Calculated properties

W3Cu (space group P2/m, No. 10) / PBE / average Cu-site bond length (14 nearest neighbors) 2.888 Å